First-principles data

Q: What does PET-OMAD-S+D3(BJ) (machine-learned potential) give for trigonal C5Hf2Si3 in #156?
A: The bulk modulus is 182 GPa.

Q: What does PET-OMat-S (machine-learned potential) give for rhombohedral CeH4Pr in #166?
A: The bulk modulus is 62 GPa.

Task: estimate the DFT-PBEsol result for B2SbAs in P-4m2 (on the lattice of B2SbP).
Answer: bulk modulus 167 GPa

Task: estimate the PET-OMat-S (machine-learned potential) result for tetragonal NbO6Pb2Ti in #123.
Answer: bulk modulus 173 GPa

Q: What does MACE-MPA-0 (machine-learned potential) give for MgCdZn2S4 in P3m1?
A: The bulk modulus is 60 GPa.

Task: estimate the MACE-MPA-0 (machine-learned potential) result for cubic O3PbTi.
Answer: bulk modulus 176 GPa
Experiment gives O3PbTi (tetragonal perovskite, P4mm) a bulk modulus of 88 GPa (single crystal, Brillouin light scattering).

Task: estimate the DFT-r2SCAN result for cubic NbO2 in #205 (cell parameters taken from RuO2).
Answer: bulk modulus 452 GPa
As measured, unstrained NbO2 (tetragonal, I41/a) has a bulk modulus of 234.19 GPa (296 K, isothermal, Hill average from single-crystal constants, ultrasonic pulse).

Q: What does DFT-PBEsol give for tetragonal BiIn in #129?
A: The bulk modulus is 43 GPa.